According to HSE06 with r2SCAN's spin-orbit shift, MgAl2Se4/phosphorene bilayer has a calculated bandgap of phosphorene of 1.55 eV and a calculated bandgap of MgAl2Se4 of 2.10 eV.

At the HSE06 with spin–orbit coupling level, the junction between Ge and In0.0625Al0.8125Ga0.125As0.1875P0.8125 (substrate: Ge(110)) shows a VBO (Ge − In0.0625Al0.8125Ga0.125As0.1875P0.8125) of 1.36 eV, a calculated bandgap of Ge of 0.716 eV and a calculated bandgap of In0.0625Al0.8125Ga0.125As0.1875P0.8125 of 2.04 eV.

At the r2SCAN+rVV10 with HSE06 band edges level, MgO(100)/Cu2ZnSnSe4(100) shows a VBO (MgO − Cu2ZnSnSe4) of -0.0935 eV and a CBO (MgO − Cu2ZnSnSe4) of 5.84 eV.

According to dielectric-dependent PBE0, amorphous Ga0.9Hf0.1O1.13N0.28 on GaN (remark: a learned potential made the glass) has a calculated band-gap energy of the gate insulator of 3.93 eV.

At the r2SCAN+rVV10 level, I4/mmm TiGa3(101) on Cmcm FeAl6(001) shows an ideal work of separation of 2.77 J m⁻², a shortest distance across the interface of 2.45 angstrom and a contact potential difference V_CPD of -0.0184 eV.

According to r2SCAN+rVV10 with HSE06 band edges, Fm-3m Pd(100) on R-3m ScAlCO(01-12) (remark: this method failed a lab check: a barrier's change between two metals on one substrate) has an n-type Schottky barrier of 1.04 eV and a p-type Schottky barrier of 0.126 eV.

According to HSE06 with spin–orbit coupling, the junction between ZnTe0.4375S0.5625 and GaAs (substrate: GaAs(110)) has a VBO (ZnTe0.4375S0.5625 − GaAs) of -0.522 eV, a calculated bandgap of ZnTe0.4375S0.5625 of 2.20 eV and a calculated bandgap of GaAs of 1.30 eV.

At the r2SCAN+rVV10 with HSE06 band edges level, P213 RuSi(100) on Pn-3m SiC2N4(100) shows a VBO (RuSi − SiC2N4) of 1.75 eV and a CBO (RuSi − SiC2N4) of -3.12 eV.

At the r2SCAN+rVV10 with HSE06 band edges level, RbLaO2(10-14)/WS2(0001), fit 2 shows a VBO (RbLaO2 − WS2) of 0.202 eV and a CBO (RbLaO2 − WS2) of 3.44 eV.

According to r2SCAN+rVV10 with HSE06 band edges, AlP(110)/monoclinic Al2O3(100) has a VBO (AlP − Al2O3) of 2.60 eV and a CBO (AlP − Al2O3) of -1.77 eV.

According to r2SCAN+rVV10 with HSE06 band edges, RuAl(110)/1L GaTe (remark: this method failed a lab check: a barrier's change between two contacts, against spectra) has an n-type Schottky barrier of 0.816 eV and a p-type Schottky barrier of 1.31 eV.

At the r2SCAN+rVV10 level, ZnPtF6(01-12) deposited on SnO2(100) shows an ideal work of separation of 0.705 J m⁻², a shortest distance across the interface of 1.96 angstrom and an interface dipole of 0.628 eV.

According to DFT (r2SCAN), a-ZrO2 with a ReSi metal gate (remark: a learned potential made the glass) has a vacuum WF of the gate electrode with the dielectric removed of 4.72 eV and a work per unit area to separate the interface without relaxation of 1.77 J m⁻².

At the r2SCAN+rVV10 with HSE06 band edges level, LiTaO3(11-20)/Gd2O3(110) (remark: 4f levels left out) shows a VBO (LiTaO3 − Gd2O3) of -0.738 eV and a CBO (LiTaO3 − Gd2O3) of -0.886 eV.

According to r2SCAN+rVV10 with HSE06 band edges, Pmmn Ag3Sn(001) on P21/c La2SiO5(10-1) (remark: this method failed a lab check: a barrier's change between two metals on one substrate) has an n-type Schottky barrier of 2.89 eV and a p-type Schottky barrier of 3.35 eV.

According to r2SCAN+rVV10, I4/mmm HfH2(101) on Fm-3m GeTe(100) has a shortest distance across the interface of 2.32 angstrom and an interface dipole of -0.538 eV.

At the r2SCAN+rVV10 with HSE06 band edges level, Sn2S3(001)/Ag4SiO4(101) shows a VBO (Sn2S3 − Ag4SiO4) of 0.225 eV and a CBO (Sn2S3 − Ag4SiO4) of -0.349 eV.

According to r2SCAN with HSE06 band edges, BiCa on amorphous Al2O3 (remark: a learned potential made the glass; doubtful) has a p-type Schottky barrier of 4.89 eV.

According to r2SCAN+rVV10, I4/mmm La2BiO2(101) on Fm-3m Au(110) has an ideal work of separation of 1.41 J m⁻², a shortest distance across the interface of 2.70 angstrom and a contact potential difference V_CPD of -1.63 eV.

According to r2SCAN+rVV10, KMgF3(100) deposited on GaAs(100) has an ideal work of separation of 0.645 J m⁻², a shortest distance across the interface of 2.04 angstrom and an interface dipole of -0.663 eV.

According to r2SCAN+rVV10, Na(110) deposited on ZnTe(110) (remark: this method failed a lab check: work of separation) has an ideal work of separation of 0.674 J m⁻².

According to dielectric-dependent PBE0, the a-Ti0.8Mg0.2O1.8/4H-SiC insulator-semiconductor interface (remark: a learned potential made the glass) has a calculated band-gap energy of the gate insulator of 4.95 eV.

At the r2SCAN+rVV10 level, CuAl(11-2) deposited on tetragonal ZrO2(100) (remark: this method failed a lab check: work of separation) shows an ideal work of separation of 1.61 J m⁻².

At the r2SCAN+rVV10 level, LaInO3(110) deposited on ZnO(11-20) shows an ideal work of separation of 1.69 J m⁻², a shortest distance across the interface of 1.92 angstrom and an interface dipole of -0.527 eV.

According to r2SCAN+rVV10, Fe3Si(111) deposited on RbTmS2(0001) (remark: this method failed a lab check: work of separation) has an ideal work of separation of 0.422 J m⁻².

At the r2SCAN+rVV10 level, c-BN(111)A deposited on Ca3VN3(010), fit 4 shows an ideal work of separation of 1.78 J m⁻², a shortest distance across the interface of 1.55 angstrom and an interface dipole of 0.601 eV.

According to r2SCAN+rVV10, Pd2Ge(10-10) deposited on triclinic HfZrO4(101) [baddeleyite (-101)] (remark: this method failed a lab check: work of separation) has an ideal work of separation of 1.30 J m⁻².

According to r2SCAN+rVV10, P63/mmc Cr2AlC(0001) on I4/mcm W5Si3(110) has an ideal work of separation of 5.69 J m⁻², a shortest distance across the interface of 2.49 angstrom and a contact potential difference V_CPD of 0.0671 eV.

At the r2SCAN+rVV10 with HSE06 band edges level, Ni(111) on Al2O3(11−20) (corundum structure) shows an n-type Schottky barrier of 3.41 eV. In experiments on Ni on Al2O3 (amorphous), the Schottky barrier for electrons is 3.5 eV (ALD film on (100) Si, not crystallized, internal photoemission).

At the DFT (r2SCAN) level, a (011)-oriented CaZn2 surface (Imma, No. 74) shows a surface energy σ of 0.7 J m⁻².

At the r2SCAN+rVV10 level, PbS(100) deposited on Ba5Ta4O15(0001) shows an ideal work of separation of 0.527 J m⁻², a shortest distance across the interface of 2.53 angstrom and an interface dipole of 1.42 eV.

At the r2SCAN+rVV10 level, I4/mmm WSi2(101) on P21/c As2Se3(010) (remark: this method failed a lab check: work of separation) shows an ideal work of separation of 1.08 J m⁻².